Calculated properties

SrMgZn [P4/nmm, tetragonal]
functional: hybrid DFT (HSE06)
heat of formation: -0.16 eV/atom

Cd2MgSeTe2 [P3m1]
functional: WC
remark: doubtful: it includes the strain energy of another functional's geometry
heat of formation: -0.60 eV/atom

RaAuSF [P4/nmm, tetragonal]
functional: MS-PBEl
heat of formation: -1.74 eV/atom

MoPd3 [P6_3/mmc, hexagonal]
functional: PET-OMat-S (machine-learned potential)
heat of formation: -0.02 eV/atom

PbSi5C6 [Pmm2, orthorhombic]
functional: DFT-PBEsol
heat of formation: 0.09 eV/atom

ordered Mg0.8Zn0.2S [I-4m2, tetragonal]
functional: SevenNet-0 (machine-learned potential)
heat of formation: -1.29 eV/atom

ordered V2In0.5Ga0.5 [C2/m, monoclinic]
functional: r²SCAN+SOC
heat of formation: -0.10 eV/atom

PtNiCu6 [P4/mmm, tetragonal]
functional: DFT (r2SCAN)
heat of formation: -0.06 eV/atom